Calculated properties

Formula, Symmetry, Theory, Formation energy [eV/atom]
Hf₂ZrTiN₄, "I-4m2, tetragonal", r2SCAN meta-GGA, -1.9